{"compound": "perovskite phase of KTaO3", "system": "(001) film at +2% biaxial strain, space group Amm2", "method": "DD-PBE0 on r²SCAN+rVV10 geometries", "remark": "not checked against measurements", "calculated band gap [eV]": 4.11}
{"compound": "Al2O3/Al0.25Ga0.75N(0001) stack", "system": "Ga atom (bonded to 3 N at 1.87 Å; 2.4 Å from the defect's centre; 5.9 Å into the Al0.25Ga0.75N from the interface at the Ga face (0001) of Al0.25Ga0.75N) at an N vacancy (charge +3; 6.1 Å into the Al0.25Ga0.75N from the interface at the N face (000-1) of Al0.25Ga0.75N) in a stack", "method": "r²SCAN ΔSCF on HSE06 geometries", "remark": "atoms' shifts narrowly missed their lab check; one small model of the interface; the glass has partly ordered", "ΔEB(Ga 2p) with respect to the mean EB inside the Al0.25Ga0.75N without the defect [eV]": 1.94}